(101)-oriented alpha-cristobalite SiO₂ with a silanol number of 4.9 OH/nm2 (all single silanols), reaction Mg-O-H* + AlMe3 → Mg-O-AlMe2* + CH4 (next cycle's ligand exchange; following O-H* + MgCp2 → O-Mg(C5H5)* + CpH and then O-Mg(C5H5)* + H2O → O-Mg(OH)* + CpH; the grafted Mg is bonded to two O and one OH of the surface), computational cell spanning 1.63 nm^2 | r2SCAN+rVV10 (remark: other bonds change too; the reference surface relaxed to a lower form; the starting fragment isn't quite the equation's; the surface rearranged as it relaxed) | ZPE contribution to Ea (from the adsorbed state) -0.09 eV
hydroxylated m-HfO₂(1̄11) (2.3 terminal OH, 2.3 bridging OH and 2.3 H₂O nm⁻²), reaction O-H* + Hf(NMe2)4 → O-Hf(NMe2)3* + HNMe2 (first ligand exchange), computational cell spanning 1.31 nm^2 | r2SCAN+rVV10 | ZPE contribution to Ea (from the adsorbed state) -0.01 eV | ΔZPE‡ relative to the separated reactants -0.02 eV | ΔZPE (separated reactants → separated products) 0.00 eV
amorphous Si₃N₄ functionalized with NH₂ (4.3/nm²) and NH (4.3/nm²), etch step (*N)2SiF2 + HF(g) + NH3(g) → (*N)SiF3 + *NH + NH3(g) (HF breaking the Si-N back bond, with NH3 as the proton's relay; once the site has reacted with 1 HF), Si site with initial bond lengths Si-F 1.59, 1.61 Å and Si-N 1.73, 1.75 Å, breaking the 1.75 Å bond, 1.16 nm² cell | r2SCAN+rVV10 (remark: a proton is already shared or passed in the adsorbed state; one patch of a glass that a learned potential made; one site of one small amorphous model; the surface is metastable, as it has a lower form) | zero-point vibrational energy (ZPVE) correction to the barrier height from the adsorbed state 0.09 eV | zero-point energy correction to the co-adsorption energy of the two reactant molecules 0.15 eV
HfF₄ (100) surface, ligand transfer F* + HI → I* + HF, which hands I to a top Hf atom (originally bonded to 6 F), in-plane supercell area: 1.52 nm2 | r2SCAN+rVV10 | ΔE_ZPE for the barrier measured from the adsorbed state -0.06 eV | ZPE(TS) − ZPE(separated reactants) 0.00 eV | ZPE correction to the adsorption energy before reaction 0.06 eV | ΔZPE of reaction (separated reactants → separated products) 0.07 eV
Ge(100) 2×1 with both atoms of every dimer bearing one I, etch step Cl2(g) → Cl (on a further I) + Cl (on the site's own Ge), with none of the surface's bonds parted, and I-I formed (the first reaction of Cl2 near the Ge-Ge dimer bond of (*Ge)2(*GeI)GeI), in-plane supercell area: 1.28 nm2 | r2SCAN+rVV10 | ΔE_ZPE for the barrier measured from the adsorbed state 0.00 eV | ZPE(TS) − ZPE(separated reactants) 0.01 eV | ZPE correction to the adsorption energy before reaction 0.01 eV | ZPVE correction to ΔE_rxn (product relative to separated reactants) 0.01 eV
a-Al₂O₃ (7.2 F/nm²), etch step *AlF + *O + HF(g) + HF(g) → *AlF-F + *O-H + HF(g) (HF splitting its H-F bond over AlF and O, with a second HF as the proton's relay), at a site with one Al, initially bonded to F at 1.78 Å and to O at 1.80, 1.88, 1.88 and 1.88 Å, 1.11 nm² cell | r2SCAN+rVV10 (remark: one patch of a glass that a learned potential made; one site of one small amorphous model; the surface is metastable, as it has a lower form) | zero-point vibrational energy (ZPVE) correction to the barrier height from the adsorbed state -0.06 eV | ZPE correction to ETS (referenced to the separated reactants) 0.06 eV | zero-point energy correction to the co-adsorption energy of the two reactant molecules 0.12 eV | ΔZPE of reaction (isolated reactants to isolated products) 0.10 eV